{"compound": "Mn2SiS4 olivine", "method": "r2SCAN", "bandgap pressure coefficient α_P [meV/GPa]": -57.1, "computed bandgap volume deformation potential α_V [eV]": 3.46, "computed hydrostatic deformation potential of the lowest direct gap (dE/d ln V) [eV]": 3.46, "relative change in magnetic moment per unit volumetric strain, (dM/M)/(dV/V)": 0.17, "modulus of hydrostatic compression [GPa]": 60.6}